scheelite-type BaWO4 (I4_1/a, no. 88), (001) biaxial strain, ε = +1% | r²SCAN | strain perpendicular to the (001) plane -1.010 %
CdSiN2 (I-42d), -0.75% biaxial strain in the (001) plane | r²SCAN | strain perpendicular to the (001) plane 1.026 %
ZrSnO4 (I-4m2, no. 119), (001) biaxial strain, ε = +2.4% | r²SCAN | strain perpendicular to the (001) plane -2.675 %
Nb2Pd (I4/mcm), -1.6% biaxial strain in the (001) plane | r²SCAN | strain perpendicular to the (001) plane 1.221 %
Si7C (P-4m2, no. 115), (001) biaxial strain, ε = -0.5% | r²SCAN | strain perpendicular to the (001) plane 0.350 %
Mg2Y6Ga3Si (I4mm, no. 107), (001) biaxial strain, ε = -1.6% | r²SCAN | strain perpendicular to the (001) plane 2.238 %
Ir2PtNi (I-4m2, no. 119), (001) biaxial strain, ε = +0.75% | r²SCAN | strain perpendicular to the (001) plane -0.708 %
CoPt8 (I4/mmm, no. 139), (001) biaxial strain, ε = -0.75% | r²SCAN | strain perpendicular to the (001) plane 0.959 %
ordered Mg0.2Zn0.8Se (I-4m2, no. 119), (001) biaxial strain, ε = -4.5% | r²SCAN | strain perpendicular to the (001) plane 5.127 %
CaCuTeF (P4/nmm, no. 129), (001) biaxial strain, ε = +1.5% | HSE | strain perpendicular to the (001) plane -1.636 %
ordered Sn0.5Ge0.5O (P4mm, no. 99), (001) biaxial strain, ε = -3% | rVV10 | strain perpendicular to the (001) plane 2.409 %
scheelite-type BaMoO4 (I4_1/a, no. 88), (001) biaxial strain, ε = +0.75% | r²SCAN | strain perpendicular to the (001) plane -0.770 %
NbMoN (P4/nmm, no. 129), (001) biaxial strain, ε = +2% | r²SCAN | strain perpendicular to the (001) plane -1.115 %
MgPt2In (I4/mmm, no. 139), (001) biaxial strain, ε = -3% | r²SCAN | strain perpendicular to the (001) plane 3.022 %
rutile HfO2, (001) biaxial strain, ε = +1% | r²SCAN | strain perpendicular to the (001) plane -0.610 %
LaAgMo2O8 (I-4, no. 82), (001) biaxial strain, ε = +1.5% | r²SCAN | strain perpendicular to the (001) plane -1.429 %
Sc6CoNi3Zn2 (I4mm, no. 107), (001) biaxial strain, ε = -0.8% | r²SCAN | strain perpendicular to the (001) plane 0.690 %
AgIn3Sb2Te2 (P-4m2, no. 115), (001) biaxial strain, ε = +3% | r²SCAN | strain perpendicular to the (001) plane -3.751 %
LiLa2AuO2Se2 (P-4m2, no. 115), (001) biaxial strain, ε = +0.8% | r²SCAN | strain perpendicular to the (001) plane -0.916 %
MoPtAl2 (P4/mmm, no. 123), (001) biaxial strain, ε = -2% | r²SCAN | strain perpendicular to the (001) plane 3.604 %
V4GaGe (P4/mmm, no. 123), (001) biaxial strain, ε = -2% | r²SCAN | strain perpendicular to the (001) plane 1.563 %
MgCu4P2 (P4_2/mnm, no. 136), (001) biaxial strain, ε = -2.4% | r²SCAN | strain perpendicular to the (001) plane 2.321 %
chalcopyrite MgSiN2, (001) biaxial strain, ε = +2% | r²SCAN | strain perpendicular to the (001) plane -3.106 %
CdY2Ag (P4/mmm), +1.2% biaxial strain in the (001) plane | r²SCAN | strain perpendicular to the (001) plane -1.294 %
MoPd4 (I4/m, no. 87), (001) biaxial strain, ε = +2% | r²SCAN | strain perpendicular to the (001) plane -2.508 %
La3Ga2 (I4/mmm), -1.5% biaxial strain in the (001) plane | r²SCAN | strain perpendicular to the (001) plane 2.355 %
TaNbCo2Si2 (P-4m2), -1.5% biaxial strain in the (001) plane | r²SCAN | strain perpendicular to the (001) plane 1.106 %
inverse Heusler Fe2CoSi (F-43m), +1.5% biaxial strain in the (001) plane | r²SCAN (remark: doubtful) | strain perpendicular to the (001) plane -1.568 %
AgZn2InSe4 (I-42m), -3% biaxial strain in the (001) plane | HSE | strain perpendicular to the (001) plane 3.715 %
In2AlP2As (I-4m2), -1.6% biaxial strain in the (001) plane | r²SCAN | strain perpendicular to the (001) plane 1.695 %
ordered Sn0.125Si0.875 (I-42m, no. 121), (001) biaxial strain, ε = -1% | r²SCAN | strain perpendicular to the (001) plane 0.759 %
T′-La2CuO4, (001) biaxial strain, ε = +1% | r²SCAN | strain perpendicular to the (001) plane -0.642 %